First-principles data

revTPSS gives a substitutional Nb impurity at the Sn site in dolomite-type BaB2SnO6 (1 of 4 replaced) a total spin moment per cell of 1 μ_B and a largest local spin magnetic moment μ_spin of 0.737 μ_B. PBEsol predicts that Sn substituting for Al in zinc-blende AlAs (space group F-43m) (25% Sn) (remark: doubtful) has a total spin moment per cell of 0.118 μ_B and a largest local spin magnetic moment μ_spin of 0.021 μ_B. PBEsol gives a substitutional Co impurity at the Fe site in FeF3 (space group I41/amd) (1 of 8 replaced) a total spin moment per cell of 1 μ_B and a largest local spin magnetic moment μ_spin of 3.955 μ_B. r²SCAN predicts that a substitutional Au impurity at the Zn site in ZnBa2As2 (space group C2/c) (1 of 6 replaced) (remark: doubtful: the moment doesn't fit the electron count, so bands are partly filled on this k-mesh) has a total spin moment per cell of 0.515 μ_B and a largest local spin magnetic moment μ_spin of 0.031 μ_B. PBEsol predicts that a substitutional Cr impurity at the Al site in AlYO3 (space group Pnma) (1 of 8 replaced) has a total spin moment per cell of 3 μ_B and a largest local spin magnetic moment μ_spin of 2.410 μ_B. r²SCAN gives a substitutional Al impurity at the Mn site in MnBa2S3 (space group Pnma) (with 12.5% aluminum) (remark: not the ground state; doubtful: the moment doesn't fit the electron count, so bands are partly filled on this k-mesh) a total spin moment per cell of 34.22 μ_B and a largest local spin magnetic moment μ_spin of 4.271 μ_B. PBEsol gives Mg substituting for Ti in ramsdellite TiO2 (space group Pnma) (1 in 8) a total spin moment per cell of 2 μ_B and a largest local spin magnetic moment μ_spin of 0.486 μ_B. r²SCAN gives In substituting for Sn in Sr2HfSnO6 (space group I4/m) (1 in 4) a total spin moment per cell of 1.004 μ_B and a largest local spin magnetic moment μ_spin of 0.097 μ_B. vdW-DF2 predicts that a substitutional Cd impurity at the In site in wolframite NbInO4 (1 of 4 replaced) has a total spin moment per cell of 1 μ_B and a largest local spin magnetic moment μ_spin of 0.135 μ_B. PBEsol gives a neutral B-on-S antisite (site 2 of 4) in CaB2S4 (space group Cc) (42-atom cell) a total spin moment per cell of 1 μ_B. PBEsol+SOC gives Ca substituting for Nb in LiNbO2 (space group P63/mmc) (1 in 8) (remark: doubtful: the moment doesn't fit the electron count, so bands are partly filled on this k-mesh) a total spin moment per cell of 1.719 μ_B, a largest local spin magnetic moment μ_spin of 0.302 μ_B and a highest atom-resolved orbital moment m_L in absolute value of 0.003 μ_B. PBEsol gives neutral Cr on the In site in a sheet of CrInS3 (periodic cell with 20 atoms) a total spin moment per cell of 15 μ_B and a largest local spin magnetic moment μ_spin of 2.791 μ_B. rVV10 predicts that a substitutional Cl impurity at the I site (next to 3 Mg) in VMg2I6 (space group P-1) (1 of 24 replaced) has a total spin moment per cell of 12 μ_B and a largest local spin magnetic moment μ_spin of 2.734 μ_B. HSE06 gives Y substituting for Sn (site 1 of 2) in SnS2 (space group R-3m) (1 in 12) (remark: doubtful) a total spin moment per cell of 0.248 μ_B and a largest local spin magnetic moment μ_spin of 0.025 μ_B. r2SCAN+rVV10 predicts that Ge substituting for Al in Sc2VAlO6 (space group R3) (1 in 4) has a total spin moment per cell of 9 μ_B and a largest local spin magnetic moment μ_spin of 2.029 μ_B. r²SCAN gives a neutral H vacancy (site 1 of 5) in KMgH9C2O10 (space group P-1) (46-atom cell) a total spin moment per cell of 1 μ_B and a largest local spin magnetic moment μ_spin of 0.278 μ_B. HSE06 gives Cl substituting for F in RaMoF6 (space group R-3m) (1 in 18) a total spin moment per cell of 6 μ_B and a largest local spin magnetic moment μ_spin of 1.255 μ_B. SOGGA gives a neutral Cd monovacancy (site 3 of 3) in ZnCd3Se2Te2 (space group Pm) (periodic cell with 32 atoms) (remark: doubtful: the moment doesn't fit the electron count, so bands are partly filled on this k-mesh) a total spin moment per cell of 0.592 μ_B and a largest local spin magnetic moment μ_spin of 0.086 μ_B. LDA gives a substitutional As impurity at the Si site in SiN2 (space group Pa-3) (1 of 8 replaced) (remark: doubtful) a total spin moment per cell of 0.000 μ_B and a largest local spin magnetic moment μ_spin of 0.000 μ_B. HISS predicts that a substitutional Sr impurity at the Ba site in CuIrBa2O6 (space group I4/m) (1 of 6 replaced) (remark: not the ground state) has a total spin moment per cell of 12 μ_B and a largest local spin magnetic moment μ_spin of 1.538 μ_B. PBEsol gives a substitutional Ge impurity at the As site (site 1 of 2) in Ga5N2As2Sb (space group R3m) (1 of 8 replaced) (remark: doubtful: the moment doesn't fit the electron count, so bands are partly filled on this k-mesh) a total spin moment per cell of 0.559 μ_B and a largest local spin magnetic moment μ_spin of 0.095 μ_B. PBEsol gives a neutral Sc monovacancy in BiSc2LaO6 (space group Pmm2) (periodic cell with 30 atoms) a total spin moment per cell of 1 μ_B and a largest local spin magnetic moment μ_spin of 0.510 μ_B. r2SCAN+D3(BJ)-ATM predicts that a substitutional P impurity at the O site in tetragonal zircon VBiO4 (space group I41/amd) (1 of 24 replaced) has a total spin moment per cell of 1 μ_B and a largest local spin magnetic moment μ_spin of 0.425 μ_B. r²SCAN gives a substitutional Co impurity at the Ni site (next to 4 Mo and 8 Pt) in Ni3Pt4Mo (space group C2/m) (1 of 12 replaced) (remark: doubtful) a total spin moment per cell of 13.28 μ_B.